Q: What does r²SCAN give for a-InGaZnO (In:Ga:Zn = 4:2:3) with one O atom replaced by Cl (at an O site originally bonded to Zn at 2.08 Å, In at 2.11 Å, In at 2.18 Å, In at 2.21 Å) (remark: a learned potential made the glass; not checked against measurements; one site in one model)?
A: The reaction energy of filling the O vacancy (negative if favourable) (from ½Cl2, charge 0 when empty and +1 when filled, Fermi level at the conduction band minimum) is -1.75 eV and the reaction energy of filling the O vacancy (negative if favourable) (from ½Cl2, charge +2 when empty and +1 when filled, Fermi level at the conduction band minimum) is -1.25 eV.

Q: What does harmonic transition-state theory on r²SCAN+rVV10//rev-vdW-DF2 give for the reaction Ni(CH3CH(CH2)CH3)(tmeda)Cl* → Ni(CH3C(CH2)CH3)(tmeda)Cl* + H* on Al/Ni-terminated NiAl(110) (tmeda: tetramethylethylenediamine) (remark: the same calculation in rev-vdW-DF2 missed its lab check on barriers)?
A: The log10 of the forward rate constant in s⁻¹ (200 °C) is 1.1, the log10 of the forward rate constant in s⁻¹ (300 °C) is 3.3, the log10 of the forward rate constant in s⁻¹ (400 °C) is 4.8 and the log10 of the backward rate constant in s⁻¹ (300 °C, per site at unit coverages) is -0.3.

Task: estimate the HISS result for an interstitial H2 molecule in amorphous In-Zn oxide (In:Zn = 5:1) (mean over sites beside voids) (remark: a learned potential made the glass; not checked against measurements).
Answer: lowest single-hop barrier (charge 0, from H2 to one H on metal and a hydroxyl) 0.83 eV and lowest single-hop barrier (charge 0, H2 moves to another place) 0.88 eV

Q: What does B2GP-PLYP-D3(BJ)//ωB97X-D3(BJ) give for the gas-phase dipolar dissociation e⁻ + ReCl → Re⁺ + Cl⁻ + e⁻ (remark: not checked against measurements; includes a large, rough spin-orbit shift; a ground state's spin is unsure)?
A: The thermochemical threshold energy at 0 K is 7.67 eV.

Task: estimate the LAK on r²SCAN geometries result for an In atom (bonded to 7 O; to 6 O without the defect; 2.81 Å from the defect) at interstitial H (charge -1; as a hydroxyl; nearest metals Zn at 2.4 Å, Zn at 2.5 Å, In at 2.5 Å, In at 2.6 Å and In at 2.7 Å) in amorphous indium zinc oxide with an atomic In:Zn ratio of 1:1 (remark: such values missed their lab check, which had only other elements; a learned potential made the glass; it may ionize in a larger cell; metals trap two of the electrons, and in HSE06 such forms are almost never as stable as charge +1; includes a lasting rearrangement of the glass).
Answer: quadrupole coupling C_Q of ¹¹⁵In -126 MHz

Task: estimate the r²SCAN + Boltzmann transport result for CsCl-type ScRu (remark: this method missed its lab check).
Answer: electron mean free path at 295 K, as ρλ over the phonon-limited resistivity 9.71 nm and current-weighted electron mean free path at 295 K 11.1 nm

Task: estimate the rev-vdW-DF2//r²SCAN+rVV10 result for the removal of one surface atom as NiF2(g) on F-adsorbed NiSi(010) (3.5 atoms/nm² on the bare surface, Pnma setting with b shortest) (1.13 nm² cell) (remark: not checked against measurements; an upper bound; the starting surface has a lower form).
Answer: removal energy (at the easiest site found, with any ligands taken from the surface) 6.82 eV

Q: What does DFT-LDA give for polar o-HfO2 with 6.25% of the cations replaced by C (stress-free, one quasi-random Hf30C2O64 cell) (remark: not checked against measurements)?
A: The mean optical permittivity is 5.00.

Q: What does r²SCAN+rVV10 give for an isolated ZnO(10-10) slab of 6 cation planes built from the P6_3mc wurtzite phase (2×1 cell, with 1 H2O taken up on each face per 34 Å² cell) (remark: not checked against measurements; sensitive to the arrangement of H; the k-mesh can miss a band edge)?
A: The electron affinity (from the bulk band edge, mean of both faces) is 4.72 eV.

Q: What does transition-state theory on r²SCAN+rVV10 give for the reaction OH* + ethanedithiol → C2H5S2* + H2O (ethanedithiol = 1,2-ethanedithiol) on a-HfO2 (6.7 OH/nm²) (1.19 nm² cell, gas at 10 Pa) (remark: this method missed its lab check on sticking probabilities; a lower path may exist; one patch of a glass that a learned potential made)?
A: The Arrhenius activation energy of the reaction from the adsorbed state (250 °C) is 0.44 eV, the log10 of the prefactor of the reaction from the adsorbed state in s⁻¹ (250 °C) is 12.5, the log10 of the rate constant of the reaction from the adsorbed state in s⁻¹ (250 °C) is 8.3 and the log10 of the reaction probability per collision (250 °C) is -0.5.

Q: What does HSE06//r²SCAN+rVV10 give for anatase TiO2(101) following replacement of oxygen by bromine on the bare surface, 1.7 O/nm² removed and 2 Br added per O (1.16 nm² cell)?
A: The shift of the vacuum level from the unmodified surface (against the potential deep in the slab) is 0.81 eV.

Task: estimate the rev-vdW-DF2 result for the reaction Ti(N(CH3)2)2(NH3)* → Ti(N(CH3)2)(NH3)* + N(CH3)2* on N/Ti-terminated TiN(100) (remark: this method puts whole depositions too far uphill).
Answer: reaction energy (each species adsorbed separately) 1.33 eV

Task: estimate the PBE0-D3(BJ) on r²SCAN+rVV10 geometries result for the reaction Si-N + H2O → Si-OH + H-N of one molecule with one Si-N bond in amorphous Si2N2O (at one 1.88 Å bond picked for a low transition state, with the attacked Si bonded to 4 N, and the leaving N to 3 Si at angles of 89° and 156° to the bond) (remark: not checked against measurements; a learned potential made the glass).
Answer: energy of the molecule beside the bond before it reacts (relative to the free gas and the empty glass) -0.08 eV

Task: estimate the scalar-relativistic r²SCAN result for an isolated neutral Mg–W atom pair (lowest electronic state found).
Answer: highest occupied orbital energy (2 Å apart) -3.93 eV, highest occupied orbital energy (2.2 Å apart) -3.99 eV, highest occupied orbital energy (2.4 Å apart) -4.05 eV and highest occupied orbital energy (2.6 Å apart) -4.11 eV

Task: estimate the r²SCAN + T-matrix and Boltzmann transport result for P on Ga's site in zinc-blende GaAs (F-43m) (charge +1, 1 unpaired electron, no free-carrier scattering) (remark: this method missed its lab check on dopants that give free carriers; the defect's scattering is probably a little low; leaves out scattering by the defect's spin or reorientation).
Answer: lattice thermal conductivity at 300 K (1e17 defects/cm³) 42.4 W/(m K), lattice thermal conductivity at 300 K (1e18 defects/cm³) 40.8 W/(m K), lattice thermal conductivity at 300 K (1e19 defects/cm³) 32.8 W/(m K), lattice thermal conductivity at 300 K (1e20 defects/cm³) 17.5 W/(m K) and lattice thermal conductivity at 300 K (1e21 defects/cm³) 5.69 W/(m K)

Q: What does harmonic transition-state theory on r²SCAN+rVV10//rev-vdW-DF2 give for the reaction Co(iPr-amd)* + H* → Co* + HiPr-amd* on Si-terminated CoSi2(111) (HiPr-amd: N,N'-diisopropylacetamidine, iPr-amd: N,N'-diisopropylacetamidinate) (remark: the same calculation in rev-vdW-DF2 missed its lab check on barriers; the saddle is only one stage's, and another may be higher; DFT didn't follow the whole path)?
A: The log10 of the forward rate constant in s⁻¹ (200 °C, per site at unit coverages) is 1.8, the log10 of the forward rate constant in s⁻¹ (300 °C, per site at unit coverages) is 3.8, the log10 of the forward rate constant in s⁻¹ (400 °C, per site at unit coverages) is 5.2 and the log10 of the backward rate constant in s⁻¹ (300 °C, per site at unit coverages) is 7.8.

Q: What does r²SCAN (VASP) give for substitutional Al on the In site at the (111) intrinsic stacking fault in indium monophosphide (InP) (F-43m) (charge 0) (remark: not checked against measurements)?
A: The segregation energy (on the site nearest the fault plane, negative if bound) is 0.014 eV and the segregation energy (on the lowest site near the fault, negative if bound) is -0.003 eV.

Q: What does ωB97M-V/SMD//B3LYP-D4 give for the fourth transition state in the aqueous cleavage of the Si-O bond of SiF3-OH by H3PO4 (3 further explicit waters, etchant at 1 mol/L, associative path; at this point: Si-O breaks)?
A: The Si-O Wiberg bond order (bond to the leaving group) is 0.04, the intrinsic atomic orbital charge on the central Si is 2.04 e and the intrinsic atomic orbital charge on the leaving O is -0.72 e.

Q: What does transition-state theory on rev-vdW-DF2//r²SCAN+rVV10 give for the reaction Mo(C6H6)2 → Mo(C6H6)* + C6H6 at a full inhibitor layer of acetic acid (bound by AcOH + NH2* → C2H3O2* + NH3; 4.3 per nm²) on amorphous Si3N4 surface with 4.3 NH2 nm⁻² and 4.3 NH nm⁻² (1.16 nm² cell, gas at 10 Pa) (remark: not checked against measurements; from a constrained structure, not a true saddle; its edge-sharing tetrahedra may be unusually reactive; one patch of a glass that a learned potential made; the slab has a lower form; the true top may be higher; with estimated vibrations)?
A: The Arrhenius activation energy of the reaction from the adsorbed state (250 °C) is 1.33 eV and the log10 of the rate constant of the reaction from the adsorbed state in s⁻¹ (250 °C) is -0.6.

Task: estimate the HSE06 (partly with r²SCAN force constants) + T-matrix and Boltzmann transport result for a Fe_i center in cubic diamond (carbon) (neutral, 2 unpaired electrons, 1e20 defects/cm³) (remark: the same calculation in r2SCAN missed its lab check; leaves out scattering by the defect's spin or reorientation; from a small supercell, whose images affect the defect strongly).
Answer: lattice thermal conductivity at 200 K 732 W/(m K), lattice thermal conductivity at 400 K 359 W/(m K) and lattice thermal conductivity at 600 K 325 W/(m K)

Task: estimate the r²SCAN+rVV10 result for H2O2 adsorbed on bare θ-TaN(0001), ending in Ta (coverage 1.12 per nm², reacted: split into 2 × OH (on Ta), 1 O-O bond opened) (remark: this method missed its lab check; the surface is metastable, as it has a lower form).
Answer: reactive adsorption energy from the gas (negative if exothermic) -9.04 eV

Q: What does r²SCAN + T-matrix and Boltzmann transport give for a P_O center in magnesium monoxide (MgO) (neutral, 1 unpaired electron, 1e20 defects/cm³, 300 K, relaxation-time approximation) (remark: this method missed its lab check; leaves out scattering by the defect's spin or reorientation; the change in the bonds probably reaches beyond the atoms calculated)?
A: The phonon frequency (below which 50% of the heat is carried) is 5.9 THz and the phonon mean free path (below which 50% of the heat is carried) is 24 nm.

Q: What does HSE06 on r²SCAN geometries give for an O atom (neighbours Zn at 1.98 Å (which has 4 O), In at 2.04 Å (5 O), Zn at 2.10 Å (4 O), Zn at 2.11 Å (4 O); 2.33 Å from the defect) at interstitial H (charge 0; as H on metal; nearest metals Zn at 1.7 Å, Ga at 2.4 Å, Zn at 2.5 Å, Ga at 2.8 Å and In at 3.0 Å) in amorphous InGaZnO4 (cooled at 270 K/ps) (remark: a learned potential made the glass; the structure isn't a minimum in HSE06; this form is never the stable one in HSE06)?
A: The net s spin on the atom (in its PAW sphere) is 0.006 electrons and the net p spin on the atom (in its PAW sphere) is 0.117 electrons.

Q: What does HSE give for an O vacancy with added 2 H near the interface of amorphous SiO2 on amorphous InGaZnO4 (model 2) (1.8 Å into the amorphous SiO2 from interface 2) (remark: one site in one model)?
A: The net spin moment (charge state +2) is 0.00 μB.

Task: estimate the HSE06 + Boltzmann transport with a constant mean free path result for LuCoC2 (Amm2) (r2SCAN structure, axes a < b < c) (remark: the same calculation in r2SCAN missed its lab check; a component's sign depends on the scattering that is assumed; so anisotropic that a polycrystal's value can lie far from the mean).
Answer: ordinary weak-field Hall coefficient at 295 K (negative if electron-like) (field along a) 10.3 ×10⁻¹⁰ m³/C, ordinary weak-field Hall coefficient at 295 K (negative if electron-like) (field along b) 0.358 ×10⁻¹⁰ m³/C, ordinary weak-field Hall coefficient at 295 K (negative if electron-like) (field along c) -13.8 ×10⁻¹⁰ m³/C and ordinary weak-field Hall coefficient at 295 K (negative if electron-like) (averaged over directions) -1.03 ×10⁻¹⁰ m³/C

Task: estimate the rev-vdW-DF2 on r²SCAN+rVV10 geometries result for one K atom on a free-standing 1H-WS2 sheet with a WS3 vacancy complex cut from the top side, three S neighbours of the missing W being absent (remark: not checked against measurements).
Answer: barrier to pass through the sheet from where it lands (from above) 3.30 eV and barrier to pass through the sheet from where it lands (from below) 3.32 eV

Q: What does GGA-PBEsol give for W (Im-3m) (in biaxial tension in (100), equal strains in the plane, free along its normal)?
A: The mean in-plane true stress (at 0.8% biaxial strain) is 4.71 GPa, the mean in-plane true stress (at 2% biaxial strain) is 11.2 GPa, the mean in-plane true stress (at 4% biaxial strain) is 20.7 GPa, the mean in-plane true stress (at 6% biaxial strain) is 28.3 GPa, the mean in-plane true stress (at 8% biaxial strain) is 33.3 GPa and the mean in-plane true stress (at 8.6% biaxial strain) is 33.9 GPa.

Task: estimate the ωB97M-V with measured sublimation enthalpies and rev-vdW-DF2's formation energy of the solid result for the reaction Ti(CH3)2Cp2(g) + 3 Al(CH3)3(g) + 13/2 H2(g) → Al3Ti(s) + 2 CpH(g) + 11 CH4(g) (remark: this method missed its lab check).
Answer: reaction enthalpy at 298 K -6.41 eV

Task: estimate the HSE06 ΔSCF on r²SCAN geometries result for C on Si's site next to Cl on C's site in 4H-SiC (P63mc) (4H polytype, charge +1, on the C site with 4 Si at 1.88 to 1.90 Å and the Si site with 4 C at 1.88 to 1.89 Å, atom: Cl with 3 Si at 2.24 Å and 1 C at 2.65 Å, part of the defect) (remark: such values missed their lab check, which had only other elements).
Answer: core-level Cl 2p binding-energy shift (relative to Cl on C's site at charge +3) -1.30 eV

Q: What does ωB97M-V//PBE0-D3(BJ) give for the gas-phase reaction SnH3(tBu) → SnH4 + Me2C=CH2 (remark: not checked against measurements)?
A: The activation enthalpy at 298 K (one step) is 341.5 kJ/mol, the Gibbs energy of activation at 298 K and 1 bar (one step) is 341 kJ/mol, the Gibbs energy of activation at 500 K and 1 bar (one step) is 340 kJ/mol and the Gibbs energy of activation at 700 K and 1 bar (one step) is 339 kJ/mol.

Task: estimate the GGA-PBEsol result for the Σ83 (992)[1-10] symmetric tilt grain boundary in bcc Mo (remark: the same calculation in r2SCAN missed its lab check).
Answer: grain boundary energy 1.859 J/m²

Task: estimate the rev-vdW-DF2//r²SCAN+rVV10 result for the reaction PH3 → PH2* + H* (with the H going to the surface's O, opening one of the surface's Si-O bonds) on amorphous SiO2 with 4.1 OH per nm² (1.45 nm² cell) (remark: not checked against measurements; one patch of a glass that a learned potential made; the slab has a lower form).
Answer: reaction energy (from the separated reactants to the adsorbed products) 0.69 eV